Calculated properties

| Formula | Space group | System | Method | E − E(R3m order, 29% unlike pairs) [meV/atom] |
|---|---|---|---|---|
| Al4As7Ga3 | R3m, No. 160 | R3m order with 14% unlike pairs | PBE | -0.728 |
| S4Se3Zn7 | R3m, No. 160 | R3m order with 43% unlike pairs | PET-OMat-S+D3(BJ) (machine-learned potential) | 0.171 |
| Al3Ga4P7 | R3m, No. 160 | R3m order with 14% unlike pairs | GFN1-xTB (tight binding) | 10.46 |